{"formula": "reaction SiCl3I(a) → SiCl2I(a) + Cl(a) on RhSi(011) in the MnP structure with Si termination (axes b < a < c)", "xc": "optB88-vdW//rev-vdW-DF2", "remark": "not checked against measurements", "reaction energy (each species adsorbed separately) [eV]": -1.44}
{"formula": "amorphous SiO2 with 4.1×10¹⁴ OH/cm²", "case": "reaction [C2H3O2]* + WF6 → F* + [C2H3O2]WF5 at a full inhibitor layer of acetic acid (bound by AcOH + OH* → C2H3O2* + H2O; 3.4 per nm²), supercell area of 1.45 nm²", "xc": "HSE06-D3(BJ)//r2SCAN+rVV10", "remark": "not checked against measurements; one patch of a glass that a learned potential made; the slab has a lower form", "reaction energy (from the separated reactants to the adsorbed products) [eV]": -0.97, "reaction energy (from the separated reactants to the separated products) [eV]": 0.07}
{"formula": "reaction MoHO2F* + H* → MoO2F* + H2* on the Mo(110) surface", "xc": "RPBE//rev-vdW-DF2", "remark": "this method puts whole depositions too far uphill", "reaction energy (each species adsorbed separately) [eV]": 0.75}
{"formula": "AlH(CH3)2Br(ads) → AlH(CH3)Br(ads) + CH3(ads) on Al3Ti(110) with Al termination", "xc": "RPBE//rev-vdW-DF2", "remark": "this method puts whole depositions too far uphill", "reaction energy (each species adsorbed separately) [eV]": -0.30}
{"formula": "the reaction CH3CH2C(C)(O)CHCHC* → CH3CH2C(O)CHCHC* + C* on Rh(211)", "xc": "RPBE//rev-vdW-DF2", "remark": "not checked against measurements", "reaction energy (each species adsorbed separately) [eV]": -0.59}
{"formula": "Si2N2O in the amorphous state", "case": "reaction Si-O + HF → Si-F + H-O of one molecule with one Si-O bond, one bond chosen for a low TS, 1.63 Å long, coordination 3 O + 1 N at the attacked Si and 2 Si at the leaving O, angle at that O 122°", "xc": "r2SCAN on r2SCAN+rVV10 geometries", "remark": "the same calculation in r2SCAN+rVV10 missed its lab check on reaction energies; a learned potential made the glass; the attacked bond doesn't fully break", "reaction energy (from the free gas and the empty glass, negative if favourable) [eV]": -0.58}
{"formula": "reaction CH3CH2C(C)O* + O* → CH3CHC(C)O* + OH* on the Ru(10-15) surface", "xc": "RPBE//rev-vdW-DF2", "remark": "not checked against measurements", "reaction energy (each species adsorbed separately) [eV]": -0.06}
{"formula": "a-Si3N4 with 4.3 NH2/nm² and 4.3 NH/nm²", "case": "reaction Mo(CO)6 → MoC6O6(NH2)* (in which the surface's Si-N bond parts, with what it took from the surface in brackets) at a full inhibitor layer of trichloro(propyl)silane (bound by Si(nPr)Cl3 + H* → SiC3H7Cl2* + HCl; 2.6 per nm²), less one molecule per cell,, supercell area of 1.16 nm²", "xc": "rev-vdW-DF2//r2SCAN+rVV10", "remark": "not checked against measurements; its edge-sharing tetrahedra may be unusually reactive; one patch of a glass that a learned potential made; the slab has a lower form", "reaction energy (from the separated reactants to the adsorbed products) [eV]": 0.46}